Computed values

compound & space group & system & functional & remark & result & experiment \\
\hline
BaSrSi & F-43m & (110) surface, 13.6 Å film & r2SCAN & - & calculated smallest valence-to-conduction band gap at the same k-point 0.359 eV & - \\
Al3GaPAs3 & Cm & - & PET-MAD-S 1.6+D3(BJ) (machine-learned potential) & - & volume per atom 22.0 Å³ per atom & - \\
monoclinic Mg2HfO4(1 1 0) slab & C2/m, no. 12 & d_slab = 12.6 Å & LAK & - & ionization energy 5.93 eV & - \\
Ba3NiO4 & R-3c & Ti substituting for Ni, 1 in 4 & PBEsol & doubtful: the run may have ended in a false, metastable or unconverged electronic or spin state & largest on-site spin moment 1.141 μB & - \\
orthorhombic ZrAgAl & Cmcm, no. 63 & - & HISS & - & DOS within ~0.2 eV of EF 0.343 states/eV per atom & - \\
double perovskite Sr2GaTaO6 & Fm-3m, no. 225 & neutral Sr vacancy, pure-element reservoirs, 40-atom supercell & PBEsol & - & defect formation energy 8.76 eV & - \\
rhombohedral Co4NiCu2(11-20) slab & R3m, no. 160 & d_slab = 3.7 Å & PBEsol & - & surface energy σ 2.58 J/m^2 & - \\
Ba2Cu2HfS5 & C2/m & neutral Cu vacancy, 30-atom cell, from the pure elements & MACE-MPA-0 (machine-learned potential) & - & defect formation energy 0.58 eV & - \\
BaRuRhP2 & I-4m2 & neutral B interstitial, 25-atom cell & LDA & - & DOS within ~0.4 eV of EF 0.341 states/eV per atom & - \\
HfVMn4 & F-43m & - & r2SCAN & doubtful & DOS within ~0.4 eV of EF 0.786 states/eV per atom; near-EF spin polarization 27.69 %; largest on-site spin moment 2.323 μB & - \\
trigonal Mg2HgZnTe4(11-20) slab & P3m1, no. 156 & d_slab = 6.7 Å & AM05 & - & electron affinity χ 3.17 eV & - \\
hexagonal Fe5Si3 & P6_3/mcm, no. 193 & - & HSEsol & - & DOS within ~0.4 eV of EF 0.253 states/eV per atom; near-EF spin polarization -27.00 %; largest on-site spin moment 2.510 μB & ordered moment 1.05 μB (D8_8 (Mn5Si3 type), for Fe, 0 K, 4d site) \\